First-principles data

Crystal; System; Method; Intrinsic atomic orbital charge on Co [e]; Mean intrinsic atomic orbital charge per pyrazole ligand [e]; Mean intrinsic atomic orbital charge per water ligand [e]; Intrinsic atomic orbital charge on the most positive H [e]
[Co(C3H4N2)2(H2O)4]³⁺ in aqueous solution; "octahedral, singlet, ligand bound by 2 ring N, protonated at ring N ×2; ligand, in any protonation state: pyrazole"; ωB97M-V/SMD//B3LYP-D4 with no outer waters; 1.45; 0.33; 0.23; 0.460